Q: What does the study of doping limits (r²SCAN, against HSE06's band edges) give for NdZnAsO in No. 186?
A: The n-type doping limit (E_CBM − EF) is 0.25 eV and the EF − EV at the p-type doping limit is -0.57 eV.

Task: estimate the the study of doping limits (r²SCAN+rVV10, against HSE06's band edges) result for HfNI in Pmmn.
Answer: n-type doping limit (E_CBM − EF) -0.83 eV

Q: What does the study of doping limits (r²SCAN+rVV10, against HSE06's band edges) give for HgZn2Se3 in Cc?
A: The n-type doping limit (E_CBM − EF) is -0.10 eV and the EF − EV at the p-type doping limit is -0.30 eV.

Q: What does the study of doping limits (r²SCAN, against HSE06's band edges) give for Sr₂AgSF₃ in No. 129?
A: The n-type doping limit (E_CBM − EF) is 1.66 eV.

Task: estimate the the study of doping limits (r²SCAN, against HSE06's band edges) result for AgCu₂AsS₄ in No. 82.
Answer: n-type doping limit (E_CBM − EF) 0.32 eV

Q: What does the study of doping limits (r²SCAN, against HSE06's band edges) give for CdAl₄As₄S in No. 160?
A: The n-type doping limit (E_CBM − EF) is 0.56 eV, the EF − EV at the p-type doping limit is 0.46 eV and the larger of the n-type and p-type doping limits is 0.56 eV.

Q: What does the study of doping limits (r²SCAN+rVV10, against HSE06's band edges) give for Ge₃SiTe₄ in No. 31?
A: The n-type doping limit (E_CBM − EF) is 0.84 eV and the EF − EV at the p-type doping limit is -0.19 eV.

Q: What does the study of doping limits (r²SCAN+rVV10, against HSE06's band edges) give for LiCu₄Mg₉BeAl₅Te₂₀ in No. 1?
A: The n-type doping limit (E_CBM − EF) is 1.36 eV, the EF − EV at the p-type doping limit is 0.66 eV and the lower of the n-type and p-type doping limits is 0.66 eV.

Task: estimate the the study of doping limits (r²SCAN+rVV10, against HSE06's band edges) result for Sr6P3N in R-3.
Answer: n-type doping limit (E_CBM − EF) -0.66 eV and EF − EV at the p-type doping limit 0.87 eV

Task: estimate the the study of doping limits (r²SCAN, against HSE06's band edges) result for Ca₈Ta₁₆O₃₁ in No. 8.
Answer: n-type doping limit (E_CBM − EF) 1.53 eV and EF − EV at the p-type doping limit -1.17 eV

Task: estimate the the study of doping limits (r²SCAN, against HSE06's band edges) result for RbAc₆P₅Te₂ in No. 166.
Answer: n-type doping limit (E_CBM − EF) -1.30 eV

Q: What does the study of doping limits (r²SCAN+rVV10, against HSE06's band edges) give for Li₂TbYTe₄ in No. 8?
A: The n-type doping limit (E_CBM − EF) is -0.65 eV.